DFT results

Calculations on rhombohedral Be4ON2 [R3m, rhombohedral] with r²SCAN+rVV10 yield a density of 2.78 g cm⁻³, an E_compound − E_competing phases of 49 meV/atom and a cohesive energy Ec of 5.71 eV atom⁻¹.

With DFT (PBEsol), we obtain for orthorhombic Pt3Si [Pnma, orthorhombic] a density of 17.45 g cm⁻³, an E_compound − E_competing phases of 35 meV/atom and a DOS at EF of 0.18 per eV per atom. Experimentally, it has a density of 17.19 g/cm³ (β, CFe3 type).

With DFT (r2SCAN), we obtain for ScHf7Pt8Ge8 [F-43m] a density of 12.31 g cm⁻³, an E_compound − E_competing phases of 14 meV/atom, a cohesive energy Ec of 6.28 eV atom⁻¹ and a DOS at EF of 0.25 per eV per atom.

Calculations on tetragonal AgCd2BS4 [I-42m, tetragonal] with DFT (r2SCAN) yield a density of 4.75 g cm⁻³, an E_compound − E_competing phases of 29 meV/atom and a cohesive energy Ec of 3.44 eV atom⁻¹.

Calculations on KLa4Ti12Bi18 [Fmm2] with r²SCAN+rVV10 yield a density of 8.85 g cm⁻³, an E_compound − E_competing phases of 10 meV/atom, a cohesive energy Ec of 4.05 eV atom⁻¹ and a DOS at EF of 0.52 per eV per atom.

Calculations on Sc4Hf3O12 [P-1] with DFT (r2SCAN) yield a density of 6.83 g cm⁻³, an E_compound − E_competing phases of 16 meV/atom and a cohesive energy Ec of 7.46 eV atom⁻¹.

Calculations on trigonal Ni2As2O7 [P-3, trigonal] with r²SCAN+rVV10 yield a density of 5.48 g cm⁻³, an E_compound − E_competing phases of 158 meV/atom and a cohesive energy Ec of 4.48 eV atom⁻¹.

Calculations on orthorhombic Fe2Ga [Pnma, orthorhombic] with DFT (r2SCAN) yield a density of 8.02 g cm⁻³, an E_compound − E_competing phases of 20 meV/atom, a cohesive energy Ec of 4.16 eV atom⁻¹ and a DOS at EF of 0.36 per eV per atom.

Calculations on orthorhombic Sm2RuSi [Amm2, orthorhombic] with DFT (r2SCAN) yield a density of 7.76 g cm⁻³, an E_compound − E_competing phases of 61 meV/atom and a DOS at EF of 0.41 per eV per atom.

With DFT (r2SCAN), we obtain for hexagonal Sr10(O2)(PO4)6 [P-6, hexagonal] a density of 4.07 g cm⁻³, an E_compound − E_competing phases of 14 meV/atom and a cohesive energy Ec of 5.75 eV atom⁻¹.

With r²SCAN+rVV10, we obtain for tetragonal Rb2SbH [I4mm, tetragonal] a density of 2.97 g cm⁻³, an E_compound − E_competing phases of 3 meV/atom and a cohesive energy Ec of 2.11 eV atom⁻¹.

Calculations on monoclinic Sr4Pb3Cu2S8 [C2/m, monoclinic] with DFT (r2SCAN) yield a density of 5.29 g cm⁻³, an E_compound − E_competing phases of 31 meV/atom and a cohesive energy Ec of 4.17 eV atom⁻¹.